compound  system  method  remark  core-level O 1s binding-energy shift (relative to O bonded to C in gaseous CoCp(CO)2, after adding the adsorbate-free surface's work function) [eV]
pristine W(110)  O atom (in C6H5CoO; bonded to C, and to W of the surface) of the adsorbed product of the step CoCp(CO)2 → Co(C5H5)(CO)* + CO*, coverage 0.88 per nm²  RPBE ΔSCF on r2SCAN+rVV10 geometries  not checked against measurements; the product may have lower forms  -3.47